First-principles data

Pb3Hg3S2Se4 (Cm); HSE06; calculated band gap E<sub>g</sub> 1.0 eV
In6P3AsSb2 (P3m1), +2% uniaxial strain along [0001], other dimensions held; OFR2; calculated band gap E<sub>g</sub> 0.0 eV
calcium chromium oxide CaCrO<sub>4</sub> (Imma, no. 74); HSE06; calculated band gap E<sub>g</sub> 3.9 eV
magnesium zinc oxide MgZnO<sub>2</sub> (R-3m, no. 166); PBE0@PBE; calculated band gap E<sub>g</sub> 5.2 eV; vs experimental value: Mg0.5Zn0.5O (alloy): band gap = 4.5 eV (film, metastable solid solution)
strontium lead tin sulfide Sr<sub>4</sub>PbSnS<sub>6</sub> (C2/m, no. 12); EV93; calculated band gap E<sub>g</sub> 2.1 eV
A15 V3Au (Pm-3n), +0.5% uniaxial strain along [001]; MS-PBEl; calculated band gap E<sub>g</sub> 0.0 eV; vs experimental value: unstrained V3Au (A15, Pm-3n): band gap = 0 eV (a metal, no gap)
Cd<sub>6</sub>S<sub>2</sub>SeTe<sub>3</sub> (Cm, no. 8), +2% (001) biaxial strain; GW (G₀W₀@r²SCAN); calculated band gap E<sub>g</sub> 1.2 eV
yttrium scandium indium nitride YSc<sub>3</sub>In<sub>2</sub>N<sub>6</sub> (Amm2, no. 38), -1.2% (001) biaxial strain; rSCAN; calculated band gap E<sub>g</sub> 1.1 eV